Computed values

formula & system & functional & remark & E_opt (vertical), electron photoionization to the conduction band from charge -3 [eV] & vertical optical emission energy, defect to valence band, charge -3 before capture [eV] \\
\hline
β-silicon nitride & C atom occupying a Si lattice site, net magnetization 0 μB (q = -2), 1 μB (q = -3) & HSE06 & one charge is never the lowest (negative U); such energies were too low in their lab check & 2.11 & 3.65 \\